Computed values

With rev-vdW-DF2, we obtain for Ti(C2H5)Br3(a) → TiBr3(a) + C2H5(a) at the Al-terminated Al3Ti(110) surface (remark: this method missed its lab check) an activation energy from the adsorbed reactant of 0.55 eV.

Calculations on loss of one H atom from adsorbed AlH3 to the surface, forming AlH2* and H*, on Al-terminated RuAl(100) with optB88-vdW//rev-vdW-DF2 (remark: the same calculation in rev-vdW-DF2 missed its lab check) yield an activation energy from the adsorbed reactant of 0.84 eV and a TS energy vs. gas-phase reactant of -1.53 eV.